We ran r2SCAN+rVV10 on Bi3RhTe (space group P21/m) and found that its elastic constant (C46) is -4.7 GPa.